Within r²SCAN, an In atom (bonded to 5 O; to 6 O without the defect; 3.94 Å from the defect) at interstitial H (charge -1; as a hydroxyl; nearest metals In at 2.4 Å, In at 2.6 Å, Zn at 2.7 Å, Zn at 2.7 Å and In at 2.8 Å) in a-InZnO (In:Zn = 2:1) (remark: not checked against measurements; a learned potential made the glass; it may ionize in a larger cell; metals trap two of the electrons, and in HSE06 such forms are almost never as stable as charge +1; without the cell's charged background, about 0.2 eV higher per unit of positive charge; with the core hole its sign may differ) is found to have an In 1s binding energy shift without final-state effects, relative to the In average in the defect-free film of 0.59 eV and an initial-state In 1s core-level binding energy shift relative to the same atom in the defect-free structure of 0.50 eV.

Within r²SCAN, an In atom (bonded to 5 O; 2.83 Å from the defect) at an O vacancy (charge +2; the missing O was bonded to 3 In and 1 Ga; nearest metals In at 2.4 Å, In at 2.5 Å, Ga at 2.6 Å, In at 2.8 Å and Zn at 3.4 Å) in amorphous oxide with a metal composition of In:Ga:Zn = 5:1:6 (remark: not checked against measurements; a learned potential made the glass; without the cell's charged background, about 0.2 eV higher per unit of positive charge; with the core hole its sign may differ) is found to have an In 1s binding energy shift without final-state effects, relative to the In average in the defect-free film of 0.00 eV and an initial-state In 1s core-level binding energy shift relative to the same atom in the defect-free structure of 0.21 eV.

Within r²SCAN, an In atom (with a share of the trapped electrons; neighbours O at 2.08, 2.14, 2.19, 2.29 and 2.43 Å; nearest metal Ga at 2.85 Å; 2.31 Å from the defect) at an O vacancy (charge 0; the missing O was bonded to 3 In and 1 Ga; nearest metals In at 1.5 Å, Ga at 1.8 Å, In at 2.3 Å, In at 2.4 Å and Zn at 3.0 Å) in amorphous In-Ga-Zn oxide (In:Ga:Zn = 3:1:2) (remark: not checked against measurements; a learned potential made the glass; it may ionize in a larger cell; with the core hole its sign may differ) is found to have an In 1s binding energy shift without final-state effects, relative to the In average in the defect-free film of 0.24 eV and an initial-state In 1s core-level binding energy shift relative to the same atom in the defect-free structure of 0.46 eV.

An In atom (bonded to 6 O; 3.35 Å from the defect) at interstitial H (charge +1; as a hydroxyl; nearest metals Zn at 2.4 Å, Ga at 2.5 Å, Zn at 2.5 Å, In at 2.9 Å and In at 3.1 Å) in amorphous In-Ga-Zn oxide (In:Ga:Zn = 3:2:1) was studied in r²SCAN (remark: not checked against measurements; a learned potential made the glass; without the cell's charged background, about 0.2 eV higher per unit of positive charge; with the core hole its sign may differ), where its In 1s binding energy shift without final-state effects, relative to the In average in the defect-free film equals -0.65 eV and its initial-state In 1s core-level binding energy shift relative to the same atom in the defect-free structure equals 0.03 eV.

Within r²SCAN, an In atom (bonded to 6 O; 2.92 Å from the defect) at interstitial H (charge -1; as a hydroxyl; nearest metals In at 2.5 Å, In at 2.6 Å, In at 2.7 Å, In at 2.8 Å and In at 2.9 Å) in amorphous In₂O₃ (a-In₂O₃) (remark: not checked against measurements; a learned potential made the glass; it may ionize in a larger cell; metals trap two of the electrons, and in HSE06 such forms are almost never as stable as charge +1; includes a lasting rearrangement of the glass; without the cell's charged background, about 0.2 eV higher per unit of positive charge; with the core hole its sign may differ) is found to have an In 1s binding energy shift without final-state effects, relative to the In average in the defect-free film of -0.12 eV and an initial-state In 1s core-level binding energy shift relative to the same atom in the defect-free structure of 0.13 eV.

Within r²SCAN, an In atom (bonded to 5 O; to 6 O without the defect; 2.57 Å from the defect) at an O vacancy holding one H (charge -1; as H on metal; the missing O was bonded to 2 In and 2 Ga; nearest metals Ga at 1.8 Å, In at 2.3 Å, In at 2.6 Å, Ga at 3.4 Å and Ga at 3.5 Å) in a-InGaO (In:Ga = 3:1) (remark: not checked against measurements; a learned potential made the glass; the structure isn't a minimum in HSE06; it may ionize in a larger cell; metals trap two of the electrons, and in HSE06 such forms are almost never as stable as charge +1; includes a lasting rearrangement of the glass; without the cell's charged background, about 0.2 eV higher per unit of positive charge; with the core hole its sign may differ) is found to have an In 1s binding energy shift without final-state effects, relative to the In average in the defect-free film of 0.22 eV and an initial-state In 1s core-level binding energy shift relative to the same atom in the defect-free structure of 0.30 eV.

An In atom (bonded to 5 O; 2.90 Å from the defect) at interstitial H (charge -1; as a hydroxyl; nearest metals Zn at 2.5 Å, In at 2.6 Å, In at 2.9 Å, In at 2.9 Å and In at 3.0 Å) in a-InZnO (In:Zn = 5:1) was studied in r²SCAN (remark: not checked against measurements; a learned potential made the glass; it may ionize in a larger cell; metals trap two of the electrons, and in HSE06 such forms are almost never as stable as charge +1; without the cell's charged background, about 0.2 eV higher per unit of positive charge; with the core hole its sign may differ), where its In 1s binding energy shift without final-state effects, relative to the In average in the defect-free film equals 0.15 eV and its initial-state In 1s core-level binding energy shift relative to the same atom in the defect-free structure equals 0.09 eV.

An In atom (bonded to 6 O; 3.18 Å from the defect) at an O vacancy with one H 3.9 Å away (charge -1; as H on metal; the missing O was bonded to 1 In and 3 Zn; the metals nearest to the vacant site are Zn at 1.5 Å, Zn at 1.7 Å, Zn at 1.8 Å, Zn at 2.6 Å and Zn at 2.9 Å) in a-InZnO (In:Zn = 1:3) was studied in r²SCAN (remark: not checked against measurements; a learned potential made the glass; metals trap two of the electrons, and in HSE06 such forms are almost never as stable as charge +1; without the cell's charged background, about 0.2 eV higher per unit of positive charge; with the core hole its sign may differ), where its In 1s binding energy shift without final-state effects, relative to the In average in the defect-free film equals -0.21 eV and its initial-state In 1s core-level binding energy shift relative to the same atom in the defect-free structure equals -0.10 eV.

An In atom (bonded to 6 O; 2.57 Å from the defect) at interstitial H (charge +1; as a hydroxyl; nearest metals Zn at 2.2 Å, Zn at 2.5 Å, In at 2.6 Å, In at 2.6 Å and In at 2.8 Å) in a-InZnO (In:Zn = 1:2) was studied in r²SCAN (remark: not checked against measurements; a learned potential made the glass; without the cell's charged background, about 0.2 eV higher per unit of positive charge; with the core hole its sign may differ), where its In 1s binding energy shift without final-state effects, relative to the In average in the defect-free film equals 0.00 eV and its initial-state In 1s core-level binding energy shift relative to the same atom in the defect-free structure equals 0.13 eV.

An In atom (bonded to 5 O; 3.95 Å from the defect) at an O vacancy (charge +2; the missing O was bonded to 3 In and 1 Zn; nearest metals In at 2.3 Å, In at 2.3 Å, In at 2.4 Å, Zn at 2.8 Å and Zn at 3.3 Å) in amorphous oxide with a metal composition of In:Ga:Zn = 2:1:3 was studied in r²SCAN (remark: not checked against measurements; a learned potential made the glass; without the cell's charged background, about 0.2 eV higher per unit of positive charge; with the core hole its sign may differ), where its In 1s binding energy shift without final-state effects, relative to the In average in the defect-free film equals 0.39 eV and its initial-state In 1s core-level binding energy shift relative to the same atom in the defect-free structure equals 0.14 eV.

Within r²SCAN, an In atom (bonded to 6 O; 2.90 Å from the defect) at interstitial H (charge +1; as a hydroxyl; nearest metals Ga at 2.4 Å, In at 2.6 Å, In at 2.8 Å, In at 2.9 Å and Zn at 3.2 Å) in amorphous In-Ga-Zn oxide (In:Ga:Zn = 10:1:1) (remark: not checked against measurements; a learned potential made the glass; includes a lasting rearrangement of the glass; without the cell's charged background, about 0.2 eV higher per unit of positive charge; with the core hole its sign may differ) is found to have an In 1s binding energy shift without final-state effects, relative to the In average in the defect-free film of -0.74 eV and an initial-state In 1s core-level binding energy shift relative to the same atom in the defect-free structure of -0.32 eV.

An In atom (bonded to 5 O; 3.10 Å from the defect) at an O vacancy with one H 2.6 Å away (charge -1; as H on metal; the missing O was bonded to 2 In and 1 Ga; the metals nearest to the vacant site are Ga at 1.6 Å, In at 1.9 Å, In at 2.0 Å, Ga at 3.6 Å and In at 3.7 Å) in a-InGaO (In:Ga = 1:1) was studied in r²SCAN (remark: not checked against measurements; a learned potential made the glass; metals trap two of the electrons, and in HSE06 such forms are almost never as stable as charge +1; without the cell's charged background, about 0.2 eV higher per unit of positive charge; with the core hole its sign may differ), where its In 1s binding energy shift without final-state effects, relative to the In average in the defect-free film equals -0.05 eV and its initial-state In 1s core-level binding energy shift relative to the same atom in the defect-free structure equals -0.14 eV.

An In atom (bonded to 5 O and 1 H; to 6 O without the defect; 2.30 Å from the defect) at an O vacancy holding one H (charge +1; as H on metal; the missing O was bonded to 1 In, 2 Ga and 1 Zn; nearest metals Ga at 1.8 Å, In at 2.3 Å, Ga at 2.8 Å, Zn at 2.9 Å and Zn at 3.2 Å) in amorphous oxide with a metal composition of In:Ga:Zn = 1:4:1 was studied in r²SCAN (remark: not checked against measurements; a learned potential made the glass; without the cell's charged background, about 0.2 eV higher per unit of positive charge; with the core hole its sign may differ), where its In 1s binding energy shift without final-state effects, relative to the In average in the defect-free film equals 0.21 eV and its initial-state In 1s core-level binding energy shift relative to the same atom in the defect-free structure equals 0.25 eV.

Within r²SCAN, an In atom (bonded to 6 O; 3.53 Å from the defect) at interstitial H (charge +1; as a hydroxyl; nearest metals Ga at 2.5 Å, Zn at 2.6 Å, Zn at 2.8 Å, In at 2.9 Å and In at 2.9 Å) in amorphous oxide with a metal composition of In:Ga:Zn = 2:3:1 (remark: not checked against measurements; a learned potential made the glass; without the cell's charged background, about 0.2 eV higher per unit of positive charge; with the core hole its sign may differ) is found to have an In 1s binding energy shift without final-state effects, relative to the In average in the defect-free film of -0.07 eV and an initial-state In 1s core-level binding energy shift relative to the same atom in the defect-free structure of 0.03 eV.

Within r²SCAN, an In atom (bonded to 6 O; 2.76 Å from the defect) at interstitial H (charge -1; as a hydroxyl; nearest metals In at 2.1 Å, In at 2.4 Å, In at 2.4 Å, In at 2.7 Å and In at 2.8 Å) in amorphous In-Ga oxide (In:Ga = 2:1) (remark: not checked against measurements; a learned potential made the glass; the structure isn't a minimum in HSE06; it may ionize in a larger cell; metals trap two of the electrons, and in HSE06 such forms are almost never as stable as charge +1; without the cell's charged background, about 0.2 eV higher per unit of positive charge; with the core hole its sign may differ) is found to have an In 1s binding energy shift without final-state effects, relative to the In average in the defect-free film of -0.08 eV and an initial-state In 1s core-level binding energy shift relative to the same atom in the defect-free structure of 0.04 eV.

Within r²SCAN, an In atom (bonded to 5 O; to 6 O without the defect; 2.58 Å from the defect) at an O vacancy (charge 0; the missing O was bonded to 1 In and 3 Zn; nearest metals Zn at 1.6 Å, Zn at 2.1 Å, Zn at 2.3 Å, In at 2.6 Å and Zn at 3.3 Å) in a-InZnO (In:Zn = 1:5) (remark: not checked against measurements; a learned potential made the glass; with the core hole its sign may differ) is found to have an In 1s binding energy shift without final-state effects, relative to the In average in the defect-free film of 0.16 eV and an initial-state In 1s core-level binding energy shift relative to the same atom in the defect-free structure of 0.16 eV.

Within r²SCAN, an In atom (bonded to 4 O; to 5 O without the defect; 2.35 Å from the defect) at an O vacancy (charge +2; the missing O was bonded to 3 In and 1 Zn; nearest metals In at 2.0 Å, Zn at 2.2 Å, In at 2.4 Å, In at 2.5 Å and In at 3.5 Å) in a-InZnO (In:Zn = 1:1) (remark: not checked against measurements; a learned potential made the glass; without the cell's charged background, about 0.2 eV higher per unit of positive charge; with the core hole its sign may differ) is found to have an In 1s binding energy shift without final-state effects, relative to the In average in the defect-free film of 0.37 eV and an initial-state In 1s core-level binding energy shift relative to the same atom in the defect-free structure of -0.11 eV.

Within r²SCAN, an In atom (bonded to 6 O; 3.82 Å from the defect) at an O vacancy (charge +2; the missing O was bonded to 2 Ga and 1 Zn; nearest metals Zn at 2.1 Å, Ga at 2.4 Å, Zn at 2.9 Å, Ga at 2.9 Å and In at 3.1 Å) in amorphous InGaZnO₄ (a-InGaZnO₄) (remark: not checked against measurements; a learned potential made the glass; without the cell's charged background, about 0.2 eV higher per unit of positive charge; with the core hole its sign may differ) is found to have an In 1s binding energy shift without final-state effects, relative to the In average in the defect-free film of 0.43 eV and an initial-state In 1s core-level binding energy shift relative to the same atom in the defect-free structure of 0.04 eV.

Within r²SCAN, an In atom (bonded to 6 O; 3.95 Å from the defect) at an O vacancy holding one H (charge +1; as H on metal; the missing O was bonded to 2 In and 2 Zn; nearest metals In at 1.9 Å, Zn at 2.0 Å, Zn at 2.4 Å, In at 2.6 Å and Ga at 3.5 Å) in amorphous oxide with a metal composition of In:Ga:Zn = 5:1:3 (remark: not checked against measurements; a learned potential made the glass; without the cell's charged background, about 0.2 eV higher per unit of positive charge; with the core hole its sign may differ) is found to have an In 1s binding energy shift without final-state effects, relative to the In average in the defect-free film of -0.10 eV and an initial-state In 1s core-level binding energy shift relative to the same atom in the defect-free structure of 0.10 eV.

An In atom (neighbours O at 2.09, 2.11, 2.12, 2.16, 2.19 and 2.29 Å; nearest metal Zn at 3.25 Å; 2.58 Å from the defect) at interstitial H (charge +1; as a hydroxyl; nearest metals In at 2.6 Å, In at 2.6 Å, In at 2.6 Å, Ga at 2.7 Å and In at 2.8 Å) in amorphous oxide with a metal composition of In:Ga:Zn = 3:1:1 was studied in r²SCAN (remark: not checked against measurements; a learned potential made the glass; includes a lasting rearrangement of the glass; without the cell's charged background, about 0.2 eV higher per unit of positive charge; with the core hole its sign may differ), where its In 1s binding energy shift without final-state effects, relative to the In average in the defect-free film equals -0.10 eV and its initial-state In 1s core-level binding energy shift relative to the same atom in the defect-free structure equals 0.33 eV.

Within r²SCAN, an In atom (with a share of the trapped electrons; neighbours O at 2.08, 2.16, 2.24 and 2.35 Å; nearest metal Ga at 2.70 Å; 2.13 Å from the defect) at an O vacancy with one H 3.8 Å away (charge -1; as H on metal; the missing O was bonded to 3 Ga; the metals nearest to the vacant site are Ga at 1.4 Å, In at 2.1 Å, Zn at 2.4 Å, Ga at 3.3 Å and Ga at 3.4 Å) in amorphous oxide with a metal composition of In:Ga:Zn = 1:3:2 (remark: not checked against measurements; a learned potential made the glass; metals trap two of the electrons, and in HSE06 such forms are almost never as stable as charge +1; without the cell's charged background, about 0.2 eV higher per unit of positive charge; with the core hole its sign may differ) is found to have an In 1s binding energy shift without final-state effects, relative to the In average in the defect-free film of 0.20 eV and an initial-state In 1s core-level binding energy shift relative to the same atom in the defect-free structure of 0.02 eV.

An In atom (bonded to 6 O; 3.98 Å from the defect) at interstitial H (charge -1; as a hydroxyl; nearest metals Zn at 2.4 Å, Zn at 2.4 Å, Ga at 2.8 Å, In at 2.9 Å and Ga at 3.0 Å) in amorphous oxide with a metal composition of In:Ga:Zn = 2:1:1 was studied in r²SCAN (remark: not checked against measurements; a learned potential made the glass; it may ionize in a larger cell; metals trap two of the electrons, and in HSE06 such forms are almost never as stable as charge +1; without the cell's charged background, about 0.2 eV higher per unit of positive charge; with the core hole its sign may differ), where its In 1s binding energy shift without final-state effects, relative to the In average in the defect-free film equals -0.25 eV and its initial-state In 1s core-level binding energy shift relative to the same atom in the defect-free structure equals 0.03 eV.

An In atom (bonded to 6 O; 3.77 Å from the defect) at an O vacancy (charge +2; the missing O was bonded to 1 In and 2 Ga; nearest metals Ga at 1.7 Å, Ga at 2.0 Å, In at 2.5 Å, Ga at 3.0 Å and Ga at 3.0 Å) in amorphous In-Ga oxide (In:Ga = 1:2) was studied in r²SCAN (remark: not checked against measurements; a learned potential made the glass; without the cell's charged background, about 0.2 eV higher per unit of positive charge; with the core hole its sign may differ), where its In 1s binding energy shift without final-state effects, relative to the In average in the defect-free film equals 0.08 eV and its initial-state In 1s core-level binding energy shift relative to the same atom in the defect-free structure equals -0.10 eV.

Within r²SCAN, an In atom (bonded to 4 O; to 6 O without the defect; 3.82 Å from the defect) at an O vacancy holding one H (charge -1; as H on metal; the missing O was bonded to 1 In and 2 Ga; nearest metals Ga at 1.9 Å, Ga at 1.9 Å, Zn at 3.0 Å, Ga at 3.1 Å and Ga at 3.2 Å) in amorphous oxide with a metal composition of In:Ga:Zn = 1:2:1 (remark: not checked against measurements; a learned potential made the glass; it may ionize in a larger cell; metals trap two of the electrons, and in HSE06 such forms are almost never as stable as charge +1; includes a lasting rearrangement of the glass; without the cell's charged background, about 0.2 eV higher per unit of positive charge; with the core hole its sign may differ) is found to have an In 1s binding energy shift without final-state effects, relative to the In average in the defect-free film of 0.08 eV and an initial-state In 1s core-level binding energy shift relative to the same atom in the defect-free structure of 0.40 eV.

Within r²SCAN, an In atom (with a share of the trapped electrons; neighbours O at 2.08, 2.15, 2.32, 2.33 and 2.47 Å; nearest metal In at 3.04 Å; 1.84 Å from the defect) at an O vacancy with one H 2.3 Å away (charge -1; as H on metal; the missing O was bonded to 2 In and 1 Zn; the metals nearest to the vacant site are In at 1.6 Å, In at 1.8 Å, Zn at 2.3 Å, Zn at 2.8 Å and Zn at 3.3 Å) in amorphous In-Ga-Zn oxide (In:Ga:Zn = 2:1:2) (remark: not checked against measurements; a learned potential made the glass; metals trap two of the electrons, and in HSE06 such forms are almost never as stable as charge +1; without the cell's charged background, about 0.2 eV higher per unit of positive charge; with the core hole its sign may differ) is found to have an In 1s binding energy shift without final-state effects, relative to the In average in the defect-free film of 0.15 eV and an initial-state In 1s core-level binding energy shift relative to the same atom in the defect-free structure of 0.01 eV.